rVV10 run on TlCl2Br in Cm, no. 8 finished: V/N = 30.1 Å³/atom
hybrid DFT (HSE06) run on PdSbAs in Pmn2_1, no. 31 finished: θD^el = 274.0 K
hybrid DFT (HSE06) run on ScLa3S4 in Pm-3m, no. 221 finished: heat of formation = -2.16 eV per atom
r²SCAN+D3(BJ) run on CCl2F2 in Fdd2, no. 43, pressurized to 6 GPa (remark: without LO-TO splitting) finished: highest optical phonon frequency at Γ = 1125 cm^-1
WC run on ZnMgGeSe2S2 in C2, no. 5 finished: heat of formation = -0.74 eV per atom
DFT (PBEsol) run on Sn2AgNi2Pd in Cmmm, no. 65, biaxially strained by +0.8% in the (100) plane finished: density of states N(E) averaged over approximately EF ± 0.2 eV = 0.509 states/eV per atom, strain-induced change in total energy = 1.057 meV atom⁻¹, average in-plane stress (tensile positive) = 1.198 GPa
SCAN run on CdLaHg4 in P4/mmm, no. 123, fixed Mg4LaCd cell finished: density of states N(E) averaged over approximately EF ± 0.2 eV = 0.449 states/eV per atom
PBEsol+SOC run on Co2PdPt5 in I4/mmm finished: calculated band-gap energy = 0.00 eV
SevenNet-0 (machine-learned potential) run on LiKS in P-6m2, no. 187 finished: compression modulus = 26 GPa
DFT (PBEsol) run on AlSc5YN7 in R3m, no. 160, uniaxial [1-100] strain of -3%, laterally clamped finished: strain-induced change in total energy = 13.42 meV atom⁻¹, axial stress under uniaxial loading (tensile positive) = -13.15 GPa
DFT (LDA) run on CuNiPtHf in Pmmm, no. 47 finished: density of states N(E) averaged over approximately EF ± 0.2 eV = 0.745 states/eV per atom, mean Fermi velocity ⟨vF⟩ = 3.068 10⁵ m/s
DFT (r2SCAN) run on D022 Ni3Ta in I4/mmm, no. 139, biaxially strained by -1.2% in the (100) plane finished: lowest zone-center optical phonon frequency (negative if imaginary) = 170.4 cm^-1